Computed values

N(CH3)2 ligand loss from adsorbed Mo(N(CH3)2)2, Mo(N(CH3)2)2* → Mo(N(CH3)2)* + N(CH3)2*, on the Si-terminated Mo5Si3(110) surface by harmonic transition-state theory on optB88-vdW//rev-vdW-DF2 (remark: the same calculation in rev-vdW-DF2 missed its lab check on barriers) => log10 of the forward rate constant in s⁻¹ (200 °C) 8.7, log10 of the forward rate constant in s⁻¹ (300 °C) 9.6, log10 of the forward rate constant in s⁻¹ (400 °C) 10.2, log10 of the backward rate constant in s⁻¹ (300 °C, per site at unit coverages) 5.0
α-cristobalite SiO2(101) surface with 4.9 single silanol groups per nm², band of the bend of SiH bonded to two N and O (mixed with the torsion of OH bonded to Si; the lower in wavenumber of 2 such; one mode per cell) at the reacting site after the step Hf-O-H* + SiH(NMe2)3 → Hf-O-SiH(NMe2)2* + HNMe2 (earlier: HfCl4 binds at O-H and loses Cl as HCl, then H2O replaces the grafted group's Cl with OH, releasing HCl (three times)), supercell cross-section 1.6 nm² by rev-vdW-DF2 (remark: such values missed their lab check in r2SCAN+rVV10; the product may have lower forms) => harmonic wavenumber 769 cm-1